Computed values

formula  space group  case  functional  result  measured
rock-salt CaS  -  -2% uniaxial strain parallel to [001]  PBEsol on HSE06 bands+SOC  300 K electron mobility averaged over x, y and z 84.15 cm²/Vs; electron mobility along the stress direction at 300 K 75.73 cm²/Vs; average electron mobility perpendicular to the stress at 300 K 88.36 cm²/Vs; hole mobility at 300 K averaged over x, y and z 36.27 cm²/Vs; hole mobility along the stress direction at 300 K 44.48 cm²/Vs; mean hole mobility transverse to the applied stress at 300 K 32.16 cm²/Vs  -
tetragonal AlGaN2  P4/mmm  (001) in-plane biaxial strain of -2.4%  PBEsol on HSE06 bands+SOC  300 K electron mobility averaged over x, y and z 664.0 cm²/Vs; directionally averaged electron mobility in the plane of the applied strain at T = 300 K 640.4 cm²/Vs; mobility of electrons along the normal to the strained plane at T = 300 K 711.3 cm²/Vs  Al0.5Ga0.5N (alloy, P63mc): electron mobility 74 cm²/(V s) (film, 4.4e+18 carriers per cm³, n-type, Si-In co-doped)